Simulation summary

crystal & space group & case & functional & remark & result \\
\hline
monoclinic zirconium dioxide & - & Ga$_{\mathrm{Zr}}$–La$_{\mathrm{Zr}}$, charge -1, spin 1/2, about C1 symmetry, nucleus: Zr with 7 O at 2.03 to 2.37 Å, 2.14 Å from the atom with the most spin & DD-PBE0 on HSE06 geometries & this charge is never the stable one & quadrupolar coupling constant of ⁹¹Zr -40.2 MHz; site spin magnetisation (Voronoi-cell integration) -0.018 electrons \\
HfZrO4 & Pc & Ga on Hf's site next to W on Hf's site, polar orthorhombic phase, Hf and Zr in alternate (001) planes, charge 0, spin 1/2, about C1 symmetry, nucleus: Zr with 7 O at 2.02 to 2.32 Å, 3.46 Å from the atom with the most spin & HSE & not checked against measurements; the sign means little, as η is near 1 & quadrupolar coupling constant of ⁹¹Zr 25.2 MHz; quadrupole asymmetry parameter 0.97 \\